DFT results

transition-state theory on optB88-vdW//r²SCAN+rVV10 run on methyl-terminated amorphous SiO2 with residual OH (2.8 Si-CH3 and 1.4 OH per nm²), a model of SiOCH, reaction C-H* + RuO4 → C-(RuO4·H)* at a full inhibitor layer of methanesulfonic acid (bound by MeSO3H + OH* → CH3SO3* + H2O; 0.7 per nm²), A = 1.45 nm², P = 10 Pa (remark: not checked against measurements; one patch of a glass that a learned potential made; the slab may have a lower form; with estimated vibrations) finished: Arrhenius activation energy of the reaction from the adsorbed state (250 °C) = 1.24 eV, log10 of the rate constant of the reaction from the adsorbed state in s⁻¹ (250 °C) = -0.3, log10 of the reverse rate constant in s⁻¹ (250 °C) = 1.7, log10 of the forward rate per site in s⁻¹, ignoring the reverse reaction (250 °C) = -6.6